Simulation summary

* trigonal NbMo3CN3 (P3m1, trigonal), neutral vacancy on the N sublattice (site 1 of 3), relative to the pure elements, supercell of 32 atoms: GGA-PBEsol ΔE_f 2.4 eV
* tetragonal Ba2SrTi3O9 (P4mm, tetragonal), neutral vacancy on the Ba sublattice (site 2 of 2), relative to the pure elements, supercell of 30 atoms: GGA-PBE ΔE_f 8.5 eV
* cubic BaSr3F8 (Pm-3m, cubic), neutral H interstitial defect, relative to the pure elements, supercell of 24 atoms: BLYP (remark: doubtful: it includes the strain energy of another functional's geometry) ΔE_f 2.7 eV
* monoclinic Sc2Ga2SiO8 (C2/m, monoclinic), neutral Li interstitial defect, relative to the pure elements, supercell of 39 atoms: r²SCAN (remark: doubtful: it includes the strain energy of another functional's geometry) ΔE_f -0.2 eV
* tetragonal CaFe2PAs (I4mm, tetragonal), neutral vacancy on the P sublattice, relative to the pure elements, supercell of 25 atoms: PET-OMat-S (machine-learned potential) ΔE_f 3.9 eV
* orthorhombic Ta3Al5 (Pmmm, orthorhombic), neutral vacancy on the Al sublattice (site 2 of 4), Al-rich environment, 32 atoms per supercell: rSCAN (remark: doubtful: it includes the strain energy of another functional's geometry) ΔE_f 1.6 eV
* AlVC2 (R3m), neutral Al interstitial, 28-atom cell, from the pure elements: MACE-MPA-0 (machine-learned potential) ΔE_f -0.6 eV
* tetragonal YScCo4B4 (P4/mmm, tetragonal), neutral vacancy on the Sc sublattice, relative to the pure elements, supercell of 40 atoms: RPBE (remark: doubtful: it includes the strain energy of another functional's geometry) ΔE_f 4.2 eV